| crystal | space group | theory | formation energy per atom [eV/atom] |
|---|---|---|---|
| Pr₅As₂O₁₀Cl | C2/m, monoclinic | r²SCAN+rVV10 | -3.07 |
| ScBiTe₃ | P2₁/m, monoclinic | r²SCAN+rVV10 | -0.84 |
| Al₂C | R-3m, rhombohedral | r2SCAN | -0.03 |
| FeMnTa₄ | P4/nmm, tetragonal | r2SCAN | 0.00 |
| yttrium(III) selenide | P4₂/nmc, tetragonal | r²SCAN+rVV10 | -2.16 |
| Au₆Ti | C2/m, monoclinic | r2SCAN | -0.21 |
| AgTaBa | Pmma, orthorhombic | r2SCAN | -0.09 |
| Fe₄S₃ | Cmcm, orthorhombic | r²SCAN+rVV10 | -0.41 |